DFT results

Ga-substituted polar orthorhombic ZrO2 with Ga on 6.25% of cation sites and 1.56% of the O sites vacant to compensate it (one Zr30Ga2O63 quasi-random supercell as a single-domain (111) film, equibiaxial strain of -1%, Voigt axes set with 1 on the long axis and 3 on the polarization vector counted from the fluorite structure) was studied in LDA (remark: not checked against measurements; the polar phase is strongly distorted; functionals disagree widely), where its stress-form piezoelectric constant (e33) equals -1.89 C/m2.
The reaction O-H* + HfI4 → O-HfI3* + HI at a full inhibitor layer of trimethoxy(propyl)silane (bound by Si(nPr)(OMe)3 + H* → SiC5H13O2* + CH4O; 2.5 per nm²), less one molecule per cell, on amorphous HfO2 with 6.7 OH per 100 Å² of surface (1.19 nm² of surface per supercell) was studied in rev-vdW-DF2//r2SCAN+rVV10 (remark: not checked against measurements; one patch of a glass that a learned potential made), where its energy of the separated products relative to the separated reactants equals -0.39 eV.
Within B2GP-PLYP-D3(BJ)//ωB97X-D3(BJ), the reaction Si2Br6(g) + e⁻ → SiBr3SiBr2⁻(g) + Br(g) (parent molecule: hexabromodisilane) (remark: not checked against measurements) is found to have a thermochemical threshold at 0 K of 0.48 eV.
Zinc replacing aluminum in Al7BN8 in #8 (ordered alloy, Wyckoff position 4b, coordinated by 4 N at an average distance of 1.90 Å) was studied in DD-RSH-CAM (remark: this method missed its lab check), where its (3+/2+) charge transition level above the VBM equals 0.52 eV, its (3+/2+) charge transition level below the CBM equals 5.39 eV, its (2+/−) charge transition level above the VBM equals 1.81 eV and its (2+/−) charge transition level below the CBM equals 4.11 eV.